At the RPBE against the same mixture relaxed again level, layered perovskite Ca3Ti2O7 (compare: mixture) shows an energy in RPBE above the mixture of its competing phases of 55 meV per atom.